First-principles data

We ran PBEsol on IrRu5 (P-6m2) and found that its out-of-plane (c-axis) ρλ product is 4.959 10⁻¹⁶ Ω m².
When B2 CoAl (Pm-3m) (-2% uniaxial strain along [001]) is calculated with PBEsol, the out-of-plane (c-axis) ρλ product is 18.70 10⁻¹⁶ Ω m², the strain-induced change in total energy is 3.778 meV per atom and the uniaxial stress (tension positive) is -5.438 GPa.
We ran PBEsol on PtAg (P4/mmm) (lattice parameters set to PtZn values) and found that its out-of-plane (c-axis) ρλ product is 8.125 10⁻¹⁶ Ω m².
We ran PBEsol on AlB2-type TiB$_{2}$ (P6/mmm) (-4.5% biaxial (0001) strain at constant perpendicular cell length) and found that its out-of-plane (c-axis) ρλ product is 23.18 10⁻¹⁶ Ω m², its strain-induced change in total energy is 87.59 meV per atom and its mean in-plane stress (negative in compression) is -41.16 GPa.